Simulation summary

compound	symmetry	case	theory	remark	result
Ag3C	P6_322	-	HSE06	-	density of states within about 0.2 eV of the Fermi level 0.487 states/eV per atom
Y3Fe2Au	P4/mmm	-	HSEsol	-	density of states within about 0.2 eV of the Fermi level 0.544 states/eV per atom; spin polarisation near the Fermi level -7.12 %; largest spin moment on one atom 3.476 μB
TiSn2S2Te2Se2	C2/m	-2% biaxial strain in the (100) plane	HSE06+D3(BJ)	-	density of states within about 0.2 eV of the Fermi level 0.174 states/eV per atom
W5Cu	P4/mmm	-	PBEsol	-	density of states within about 0.2 eV of the Fermi level 0.603 states/eV per atom
ReFe4Co4Ni	P4mm	-	PBEsol	doubtful	density of states within about 0.2 eV of the Fermi level 1.015 states/eV per atom; spin polarisation near the Fermi level -55.84 %
Cr2Ru	Fd-3m	at 3 GPa	SCAN	-	density of states within about 0.2 eV of the Fermi level 0.720 states/eV per atom
NbMo2Se4Te2	P-6m2	-0.8% uniaxial strain along [11-20]	rev-vdW-DF2	-	density of states within about 0.2 eV of the Fermi level 0.452 states/eV per atom; spin polarisation near the Fermi level -7.30 %; largest spin moment on one atom 0.202 μB; energy relative to the unstrained cell 0.475 meV/atom; uniaxial stress, positive in tension -0.559 GPa
Hf4Fe3Co	Pmmm	-	mBEEF	-	density of states within about 0.2 eV of the Fermi level 0.414 states/eV per atom; spin polarisation near the Fermi level 48.35 %; largest spin moment on one atom 1.327 μB
Sc6In2CN	P4/mmm	+2.25% shear strain between [110] and [001]	optPBE-vdW	-	density of states within about 0.2 eV of the Fermi level 0.395 states/eV per atom
Ti4C2SnPb	P2/m	-	LDA	-	density of states within about 0.2 eV of the Fermi level 0.615 states/eV per atom
AsGa3N4	Pmm2	on the lattice of InGa3N4	PBEsol	-	density of states within about 0.2 eV of the Fermi level 0.162 states/eV per atom
CoGe	P63/mmc	started as wurtzite	LDA	-	density of states within about 0.2 eV of the Fermi level 0.965 states/eV per atom; mean Fermi velocity 3.132 10⁵ m/s